Ba₂NaAgCu₂O₄ (P1̄, triclinic) was studied in PBE (remark: doubtful: the cell and its end members may not have kept one structure), where its energy of mixing ΔE_mix (reference states: BaAgCuO₂ and BaNaCuO₂, both in space group C2/c) equals -17.95 meV atom⁻¹.